DFT results

At the HSE06//r2SCAN+rVV10 level, a single In adatom on a bare wurtzite ZnO (10-10) slab (remark: the same calculation in r2SCAN+rVV10 missed its lab check on barriers; the program warned about an electronic state) shows a hopping diffusion barrier in the easiest direction of 0.124 eV and a hopping diffusion barrier in the second easiest direction of 1.373 eV.
According to RPBE, a Co adatom on Au(100) (remark: the same calculation in r2SCAN+rVV10 missed its lab check on barriers) has a hopping diffusion barrier in the easiest direction of 0.899 eV and a barrier for exchange with a surface atom of 0.130 eV.
According to PBEsol, a V adatom on Pd(100) (remark: the same calculation in r2SCAN+rVV10 missed its lab check on barriers; the adatom is metastable, as it's lower once it enters or rearranges the surface) has a hopping diffusion barrier in the easiest direction of 1.603 eV and a barrier for exchange with a surface atom of 0.209 eV.
According to rev-vdW-DF2, one Cr adatom on H/Si(100)-(2×1) with H–Si–Si–H dimers (remark: the same calculation in r2SCAN+rVV10 missed its lab check on barriers; the adatom is metastable, as it's lower once it enters or rearranges the surface; it lies within the top layers, so is no ordinary adatom; assumes that the spin changes freely along the path) has a hopping diffusion barrier in the easiest direction of 0.515 eV.
At the RPBE level, a B adatom on Os(0001) (remark: the same calculation in r2SCAN+rVV10 missed its lab check on barriers) shows a hopping diffusion barrier in the easiest direction of 0.590 eV.
At the r2SCAN+rVV10 level, a Zr adatom on Ru(0001) (remark: this method missed its lab check on barriers; the program warned about an electronic state) shows a hopping diffusion barrier in the easiest direction of 0.398 eV.
At the r2SCAN+rVV10 level, a single Co adatom on Mo(110) with Ag in a quarter of its top layer (remark: not checked against measurements; functionals disagree on its spin; the added element's arrangement is assumed) shows a hopping diffusion barrier in the easiest direction of 0.854 eV and a barrier for exchange with a surface atom of 1.382 eV.
At the r2SCAN+rVV10 level, an adsorbed Re monomer on clean W2N(001) in the tetragonal β-Mo2N-type phase (remark: this method missed its lab check on barriers; the adatom is only metastable, as it can enter the surface; the adatom is metastable, as it's lower once it enters or rearranges the surface; functionals disagree on its spin; the slab's magnetism may be an artefact; the surface is metastable, as it has a lower form) shows a hopping diffusion barrier in the easiest direction of 1.322 eV.